{"formula": "TiTa2NbO8", "sg": "C2/m", "xc": "PBE", "mean distance from the Ta site to its 6 nearest neighbours [Å]": 2.037}